## Nb3Sb (space group Pm-3n)
DFT (r2SCAN) results
width of the photon-energy range with indefinite permittivity: 0.00 eV
chroma C*: 3
CIE 1976 lightness (L*): 80
a* (redness/greenness): -3
color coordinate b*: 1
minimum plasma energy over polarizations: 2.43 eV